DFT results

formula  system  theory  remark  quadrupole coupling C_Q of ¹⁷O [MHz]  field-gradient asymmetry η
amorphous In-Ga-Zn oxide (In:Ga:Zn = 3:2:1)  O atom (bonded to 4 In; 2.83 Å from the defect) at an O vacancy holding one H (charge +1; as H on metal; the missing O was bonded to 3 In; nearest metals In at 2.0 Å, In at 2.5 Å, In at 3.2 Å, In at 3.3 Å and Ga at 3.5 Å)  DFT (r2SCAN)  such values missed their lab check; a learned potential made the glass  -2.76  0.16
amorphous In-Ga-Zn oxide (In:Ga:Zn = 1:2:1)  O atom (bonded to 3 Ga; 3.84 Å from the defect) at an O vacancy (charge +2; the missing O was bonded to 1 In, 1 Ga and 1 Zn; nearest metals In at 2.1 Å, Zn at 2.3 Å, Ga at 2.6 Å, Ga at 3.7 Å and Ga at 3.9 Å)  DFT (r2SCAN)  such values missed their lab check; a learned potential made the glass  5.19  0.41